1. 4H(b)-TaSe2, 2D form, 4 monolayers: LDA (remark: doubtful) WF 5.77 eV
2. HfMoC(11-20) surface [P3m1], 4.7-Å-thick slab: RPBE (remark: doubtful: it includes the strain energy of another functional's geometry) surface formation energy 2.45 J/m2
3. Ga2Al2PAs3(11-20) surface [R3m], 3.9-Å-thick slab: LDA mean nearest-neighbour (NN) spacing 2.337 angstrom, slab thickness between the outermost nuclei 2.514 angstrom, min. internuclear distance 2.267 angstrom
4. NaCl-type CaSe(001) surface, 14.9-Å-thick slab: HSE06@PBE calculated band gap Eg 3.33 eV; vs expt.: bulk CaSe (NaCl type, Fm-3m): band gap = 3.85 eV (single crystal, 2 K, indirect, X conduction band to Γ valence band)
5. Nb2CN [P-6m2], Cl atom occupying a C lattice site (ClC), 1 in every 12 substituted: r2SCAN+D3(BJ)-ATM substitutional energy 0.24 eV
6. In2AlAs3(010) surface [Cc], 6.4-Å-thick slab: PBEsol E_vac − E_CBM 4.57 eV
7. Li4PH [I41/a], (001) surface, 15.1 Å film: WC ionisation energy 3.38 eV
8. TiTaC2 [Pmm2], neutral C vacancy (next to 2 Ta and 4 Ti), 32-atom cell, from the pure elements: PBE E_form 0.00 eV
9. TiSiO4(110) surface [Imm2], 14.6-Å-thick slab: PBEsol ionisation energy 6.29 eV
10. BiSbTe3, neutral Te-site vacancy (VTe) (next to 2 Bi and 1 Sb) in a sheet, supercell size: 20 atoms: PBEsol calculated width of the largest electronic gap close to EF 0.367 eV, calculated HOMO-LUMO energy gap ΔEHL 0.367 eV
11. InGaS3 [Cc]: PBEsol lattice parameter along the a axis 11.54 angstrom, b 6.666 angstrom, c-axis lattice parameter 7.220 angstrom, D_calc 3.920 g/cm^3, mean nearest-neighbour (NN) spacing 2.305 angstrom, interaxial angle β in the conventional cell 121.1 °
12. GeSi5 [P-1], C atom occupying a Ge lattice site (CGe), 1 in every 4 substituted: HSE06 calculated width of the largest electronic gap close to EF 0.569 eV, calculated HOMO-LUMO energy gap ΔEHL 0.569 eV